1. elementary step Al(CH3CH(CH2)CH3)F2* → CH3CH(CH2)CH3* + AlF2* on NiAl(100) with Al termination: RPBE//rev-vdW-DF2 (remark: this method puts whole depositions too far uphill) reaction energy (each species adsorbed separately) 0.12 eV
2. ScF3(100) (5-fold-coordinated site), reaction Sc* + 3 F* + 2 CH3CN(g) → Sc vacancy + ScF3(CH3CN)2(g) at a top Sc atom (originally bonded to 5 F), 1.62 nm² supercell: rev-vdW-DF2//r²SCAN+rVV10 (remark: not checked against measurements; includes a rearrangement of the surface; the vacancy's form may be peculiar to r2SCAN+rVV10) overall reaction energy per atom removed 3.23 eV
3. alpha-Al2O3 [R-3c], Ge on Al's site next to Zr on Al's site, charge +1, spin 1/2, about C3 symmetry, nucleus: O with 4 Al at 1.86 to 1.98 Å, 4.89 Å from the atom with the most spin, mean of 3 alike: PBEsol on HSE06 geometries (remark: this charge is never the stable one) isotropic ¹⁷O hyperfine coupling a -4.15 MHz, axial ¹⁷O hyperfine coupling b (A∥ = a + 2b) -1.07 MHz, quadrupole coupling eQVzz/h of ¹⁷O 2.71 MHz, net spin on the atom (in its Voronoi cell) 0.006 electrons
4. Sn-O bond breaking by acid hydrolysis (H3O⁺, aqueous) in the SnF3-OSn(OH)3 cluster model of SnO2, microsolvated by 3 additional H2O, c(etchant) = 1 mol/L, bond hydrolysis: PBE0-D3(BJ)/SMD//B3LYP-D4 (remark: this method missed its lab check; includes the metal's uptake of water; the metal may hold too few waters; forms with a further bridge, which can be much lower, were left out) Gibbs energy of the reactant complex relative to the separated reactants (25 °C) -132.4 kJ/mol, Gibbs energy of the transition state relative to the separated reactants (Sn-O breaks and H transfer, 25 °C) -72.7 kJ/mol, Gibbs energy of the product complex relative to the separated reactants (25 °C) -110.2 kJ/mol
5. monoclinic ZrO2 [P21/c], Hf on Zr's site next to N on O's site, charge 0, spin 1/2, on the O site with 3 Zr at a mean 2.09 Å, about C1 symmetry, nucleus: O with 3 Zr at 2.05 to 2.15 Å, 2.83 Å from the atom with the most spin: PBEsol on HSE06 geometries (remark: this charge is never the stable one; the sign means little, as η is near 1) quadrupole coupling eQVzz/h of ¹⁷O -0.18 MHz
6. Pd2Si [P-62m], Mo on Pd's site, the lowest of the inequivalent sites, rich limits set by the pure elements or spontaneous vacancies, ignoring other compounds: optB86b-vdW on r²SCAN geometries (remark: not checked against measurements) solution energy (Pd-rich, Mo from bulk Mo) 1.75 eV, solution energy (Si-rich, Mo from bulk Mo) 0.74 eV
7. ScAl intermetallic [Pm-3m], anti-site disordering, long-range order parameter S = 0.00 (S = 1 fully ordered, S = 0 fully random), ferromagnetic starting moments: r²SCAN on PBEsol geometries (remark: the lattice partly rebuilt itself on relaxing; a cell changed shape, which a film might not allow; this functional tends to overestimate metals' moments; relaxed without spin) density of states at the Fermi level 0.74 states/(eV atom), energy above the perfect crystal 0.203 eV/atom
8. WC (tungsten carbide) [P-6m2], WC prototype, tensile loading in the [0001] direction at fixed hydrostatic pressure P = 8 GPa, other stresses relaxed, stress and strain referenced to equilibrium at P: r²SCAN (remark: past the first instability in r2SCAN) distance between the W-C neighbours that the load stretches most (at 15% tensile strain) 2.301 Å, distance between the W-C neighbours that the load stretches most (at 17.5% tensile strain) 2.322 Å, distance between the W-C neighbours that the load stretches most (at 20% tensile strain) 2.343 Å, distance between the W-C neighbours that the load stretches most (at 22.5% tensile strain) 2.364 Å, distance between the W-C neighbours that the load stretches most (at 25% tensile strain) 2.384 Å, distance between the W-C neighbours that the load stretches most (at 27.5% tensile strain) 2.406 Å
9. amorphous In-Ga-Zn-O (In:Ga:Zn = 3:1:2), O atom (bonded to 2 In and 1 Zn; to 3 In and 1 Zn without the defect; 3.29 Å from the defect) at an O vacancy (charge 0; the missing O was bonded to 4 In; nearest metals In at 2.0 Å, In at 2.1 Å, In at 2.2 Å, In at 2.6 Å and Ga at 3.5 Å): HSE06 on r²SCAN geometries (remark: such values missed their lab check; a learned potential made the glass; includes a lasting rearrangement of the glass; the sign means little, as η is near 1) quadrupole coupling C_Q of ¹⁷O -1.37 MHz
10. an O vacancy near the interface of amorphous Al2O3 on ZnO(11-20), 4.2 Å into the amorphous Al2O3 from interface 1, at a site bonded to 3 Al, Fermi level at the VBM of ZnO, against O2 molecules: HSE (remark: one site in one model; a lower structure may be missing; not checked against measurements) formation energy (charge +2) -2.20 eV
11. zincblende InP, platinum interstitial defect (Pt(i)), 1 × 10²⁰ neutral defects per cubic centimeter: PBEsol (partly with r²SCAN force constants) + T-matrix and Boltzmann transport (remark: the same calculation in r2SCAN missed its lab check; from a small supercell, whose images affect the defect strongly; rough, as an atom is too loosely held to be harmonic) lattice thermal conductivity at 300 K (free paths limited by boundaries to 20 nm) 2.87 W/(m K), lattice thermal conductivity at 300 K (free paths limited by boundaries to 100 nm) 4.87 W/(m K), lattice thermal conductivity at 300 K (free paths limited by boundaries to 1000 nm) 6.82 W/(m K)
12. Re [P63/mmc], Fe impurity: RPBE on r²SCAN geometries (remark: the same calculation in r2SCAN missed its lab check on differences between solutes) equilibrium activation energy of diffusion by vacancies, from its most stable site 4.60 eV
13. β-Si3N4(0001) with 6.0 NH2 and 6.0 NH per nm², O atom (in C4FeO4; bonded to C; one of 4 alike) of the adsorbed product of the step Fe(CO)5 → Fe(CO)4* + CO, coverage 0.67 per nm²: PBEsol ΔSCF on r²SCAN+rVV10 geometries (remark: its lab check passed, but had no case like this; the product may have lower forms; less sure, as electrons probably drifted into a level that the hole pulls down) core-level O 1s binding energy (from the vacuum level of the adsorbate-free surface, calibrated to one measured line) 537.06 eV
14. (2×1)-reconstructed Si(100) surface with each dimer atom capped by a single H, band of the torsion of CH3 bonded to C (mixed with the skeletal bend at N bonded to two C and Hf; 2 modes per cell) at the reacting site after the step Si-H* + Hf(NEt2)4 → Si-Hf(NEt2)3* + HNEt2, 1.2 nm² surface cell: GGA-PBEsol (remark: not checked against measurements; the product may have lower forms; less sure, as it couples to atoms that were held) infrared intensity (per cell, field normal to the surface) 0.1 km/mol
15. Re transport along the Σ9 (114)[1-10] symmetric tilt GB in bcc Mo: RPBE (remark: the same calculation in r2SCAN missed its lab check) migration barrier of the Re interstitial or interstitialcy (along [1-10]) 1.01 eV, migration barrier of the Re interstitial or interstitialcy (along [22-1]) 1.18 eV
16. α-cristobalite SiO2(101) surface with 4.9 single silanol groups per nm², band of the Ru-C stretch of CH bonded to two C and Ru (mixed with the skeletal bend at CH bonded to two C and Ru; one mode per cell) at the reacting site after the step Ru(chd)(CO)3 → Ru(chd)(CO)2* + CO (chd = 1,3-cyclohexadiene), 1.6 nm² surface cell: GGA-PBEsol (remark: such values missed their lab check in r2SCAN+rVV10; the product may have lower forms; less sure, as it couples to atoms that were held) harmonic wavenumber 428 cm-1